Computed values

With B3LYP, we obtain for AlGa3O4 in P1 a calculated energy band gap of 3.52 eV. Calculations on Ga2BAs3 in I-4m2 (+1.5% (001) biaxial strain) with HSE06 yield a calculated energy band gap of 1.29 eV. With LDA, we obtain for Hf3S2SeTe3 in R3 (-1% biaxial strain in the (0001) plane) a calculated energy band gap of 0.00 eV. Calculations on B2NAs in Pmn21 (cell parameters taken from B2NP) with r2SCAN yield a calculated energy band gap of 0.00 eV.